According to r2SCAN+rVV10, C$_{13}$H$_{12}$CrO$_{5}$ (P-1) has a formation enthalpy of -0.31 eV per atom.

According to r2SCAN+rVV10, C$_{6}$H$_{6}$IKO$_{4}$S (P2$_{1}$/c) has an avg. Bader vol. (K) of 18.9 Å³, an avg. Bader vol. (H) of 5.2 Å³, an avg. Bader vol. (C) of 11.5 Å³, an avg. Bader vol. (O) of 17.7 Å³, an avg. Bader vol. (S) of 5.0 Å³ and an avg. Bader vol. (I) of 43.5 Å³.